Q: What does rVV10 give for C₅FeO₅ (C2/c) (at 2 GPa)?
A: The computed smallest direct gap is 3.303 eV.

Task: estimate the HISS result for Cd3Zn2STe4 (R3m).
Answer: computed smallest direct gap 1.316 eV and hole mass (harmonic mean over directions) 0.296 m_e

Q: What does PBEsol+DMFT give for SrNiSb2O6 (R3)?
A: The largest lasting moment of a d shell in the paramagnet is 1.875 μB and the largest instantaneous moment of a d shell is 1.911 μB.

Task: estimate the DFT-PBEsol result for Fe₆GaTl (P4/mmm) (+1.5% biaxial strain in the (001) plane, other dimensions held).
Answer: energy relative to the unstrained cell 6.149 meV/atom and mean in-plane stress, positive in tension 5.298 GPa

Q: What does DFT-r2SCAN give for Ca₂Rh₃P (R3̄m)?
A: The density of states within about 0.2 eV of the Fermi level is 0.461 states/eV per atom.

Q: What does DFT-r2SCAN give for Zr₃TaSi₄C₈ (P1)?
A: The computed band gap is 0.00 eV.

Task: estimate the DFT-PBEsol result for MnNiZn₂ (I4/mmm) (at 3 GPa).
Answer: density of states within about 0.2 eV of the Fermi level 0.414 states/eV per atom, mean Fermi velocity 4.586 10⁵ m/s, spin polarisation near the Fermi level -36.17 %, shear modulus (Hill average) 62.81 GPa, Young's modulus (Hill average) 166.6 GPa and elastic constant C11 250.7 GPa

Q: What does DFT-HSE06 give for AuSi (P6₃/mmc)?
A: The bulk modulus is 114 GPa.

Task: estimate the PET-OMAD-S (machine-learned potential) result for CdBe3S3Se (Pmm2).
Answer: bulk modulus 79 GPa

Q: What does r²SCAN+D3(BJ) give for Ga₅H₉ (I4mm)?
A: The onset of strong absorption (10 per μm) is 3.297 eV, the reflectance at 589 nm is 14.62 %, the refractive index at 589 nm is 2.238, the extinction coefficient at 589 nm is 0.000, the refractive index at 193 nm is 1.618 and the extinction coefficient at 193 nm is 1.253.

Task: estimate the DFT-PBEsol result for Hg₂MgSeTe₂ (P3m1).
Answer: bulk modulus 42 GPa

Q: What does MACE-MPA-0 (machine-learned potential) give for Hf₃WSi₂C₆ (P3m1) (remark: without LO-TO splitting)?
A: The top optical phonon is 747 cm⁻¹.

Task: estimate the DFT-r2SCAN result for CuMoSe₄ (P1̄) (P-1 order with 0% unlike pairs) (remark: doubtful: this method may have relaxed the cell to another structure than the given one).
Answer: density of states within about 0.4 eV of the Fermi level 0.504 states/eV per atom

Q: What does DFT-r2SCAN give for GaIn4AsSb4 (R3m) (+0.5% uniaxial strain along [0001])?
A: The mean transverse strain is -0.118 %.

Q: What does HISS give for Fe₄CoNi₁₅ (P4/mmm) (-3% uniaxial strain along [110], other dimensions held)?
A: The computed band gap is 0.00 eV.

Q: What does HISS give for Pt2Pd3Ni3 (Pmmm) (remark: doubtful: the cell isn't fully relaxed)?
A: The computed band gap is 0.00 eV.

Task: estimate the rVV10 result for C₁₆H₈Br₂As₂O₂ (P2₁/c) (remark: doubtful: the cells may differ in a second way, such as a distortion that only some of them made, so their differences needn't come from the stated change).
Answer: volume 12.1 Å³ per atom

Task: estimate the DFT-r2SCAN result for TaRuFeIn (F4̄3m).
Answer: energy of formation -0.11 eV per atom

Q: What does DFT-HSE06 give for MgZn₅S₆ (C222) (-1% uniaxial strain along [001])?
A: The computed smallest direct gap is 3.516 eV, the hole mass (harmonic mean over directions) is 0.587 m_e and the median energy of the optical transitions is 7.615 eV.

Task: estimate the SG4 result for Pt₅PbP (P4/mmm) (+1.2% biaxial strain in the (110) plane).
Answer: volume 16.3 Å³ per atom

Q: What does BEEF-vdW give for Ba₂WCuO₆ (I4/mmm) (remark: doubtful: it includes the strain energy of another functional's geometry)?
A: The energy of formation is -2.31 eV per atom.

Q: What does PET-OMat-S (machine-learned potential) give for Hf4Al3 (P6/mmm) (+4.5% biaxial strain in the (0001) plane, other dimensions held)?
A: The energy relative to the unstrained cell is 55.11 meV/atom and the mean in-plane stress, positive in tension is 9.351 GPa.

Task: estimate the DFT-r2SCAN result for Ge₇C₃ (Cm) (on the lattice of Si7C3).
Answer: mean distance to the nearest neighbour 1.936 Å and mean distance from the Ge site to its first shell of neighbours 2.131 Å

Q: What does MACE-MPA-0 (machine-learned potential) give for Hf2CoCu3Al2 (P3m1) (-1.6% uniaxial strain along [11-20])?
A: The volume is 15.0 Å³ per atom.